DFT results

formula  space group  case  theory  remark  energy of formation [eV/atom]  experiment
Ag1 Cd1 S4 Tl1 Zn1  Aem2  -  AM05  doubtful: it includes the strain energy of another functional's geometry  -0.38  -
F6 I1 Tl1  R-3m  -  DFT-r2SCAN  -  -1.63  -
zirconium iridium nickel silicide Zr2IrNi3Si4  P-4m2  -  DFT-HSE06  doubtful: it includes the strain energy of another functional's geometry  -0.95  -
ordered LuTa0.5Nb0.5N2O  Pm  -  DFT-PBEsol  -  -1.94  -
ordered Ga0.6Al0.4P0.8Sb0.2  Imm2  -  SCAN  doubtful: it includes the strain energy of another functional's geometry  -0.44  -
C1 Fe2 La2 Si2  C2/m  -  BEEF-vdW  doubtful: it includes the strain energy of another functional's geometry  -0.56  -
intermetallic Ag12In3Sn  Im-3m  -  PET-OMAD-S (machine-learned potential)  -  -0.05  -
ordered Ag4Al1.5Ga1.5  Pm  Pm order with 58% unlike pairs  DFT-PBEsol  -  -0.04  -
lithium scandium titanium oxide LiScTi2O6  R3  -  r2SCAN+rVV10  doubtful: it includes the strain energy of another functional's geometry  -3.37  -
As2 Pb1 Si1  I-42d  -  DFT-HSE06  doubtful: it includes the strain energy of another functional's geometry  0.01  -
Ni2PtSi  Pmma  -  DFT-PBEsol  doubtful: the cell's symmetry or starting geometry may have kept it from a lower structure  -0.44  -
CaVMnP2  I-4m2  -  PET-OMat-S (machine-learned potential)  -  -0.81  -
ordered Mg0.4Cd0.6S0.6Se0.4  Imm2  -  TM  doubtful: it includes the strain energy of another functional's geometry  -0.90  -
intermetallic V7Pt  I4/mmm  -  DFT-r2SCAN  -  -0.27  -
HfZr2CrN4  C2  -  DFT-r2SCAN  -  -1.60  -
Cu3 S3 Te1 V1  R3m  -  DFT-PBEsol  -  -0.53  -
intermetallic V3Al  P4/mmm  -  vdW-DF-cx  doubtful: it includes the strain energy of another functional's geometry  -0.11  -
PuSbTe  P4/nmm  -  DFT-r2SCAN  -  -1.18  -
intermetallic Mn2CoMg  F-43m  -  PET-OMat-S (machine-learned potential)  -  0.17  -
S6 Se2 Sn3 Ti1  C2  -  PET-OMat-S (machine-learned potential)  -  -0.54  -
intermetallic TaPt7  Fm-3m  -  DFT (LDA)  doubtful: it includes the strain energy of another functional's geometry  -0.31  -
intermetallic TiIr2  Fd-3m  -  RPA@r2SCAN  -  -0.35  -
indium gold antimonide InAu2Sb  P4/mmm  -  optB88-vdW  -  0.00  -
Pd1 Pt1 S1 Se3  P-1  P-1 order with 42% unlike pairs  MACE-MPA-0 (machine-learned potential)  doubtful: it includes the strain energy of another functional's geometry  -0.30  -
As1 Cu1 La1 Mg1 P1  Cm  -  PET-OMAD-S (machine-learned potential)  -  -0.88  -
ordered SnTe0.25S1.75  P3m1  -  r2SCAN+rVV10  doubtful: it includes the strain energy of another functional's geometry  -0.50  -
RuN4  P-1  -  DFT (LDA)  doubtful: it includes the strain energy of another functional's geometry  0.13  -
titanium vanadium oxide Ti3VO8  C222  -  DFT-r2SCAN  -  -3.17  -
gold tin telluride AuSn2Te3  Immm  -  DFT-r2SCAN  -  -0.15  -
Mn3Cr3Ge2  R32  -  MACE-MPA-0 (machine-learned potential)  -  -0.11  -
titanium ditelluride  P63mc  -  SevenNet-l3i5 (machine-learned potential)  doubtful: it includes the strain energy of another functional's geometry  -0.73  TiTe2 (P-3m1): formation enthalpy = -50.9 kcal/mol
B5 Ga1 In1 Sb7  R3m  -  DFT-PBEsol  -  0.39  -